DFT results

Formula; Symmetry; Functional; Remark; ΔE_mix vs. Cm AlB2N3 and Cm InB2N3 [meV/atom]
AlB4InN6; Cm; PBEsol; doubtful: it includes the strain energy of another functional's geometry; 20.72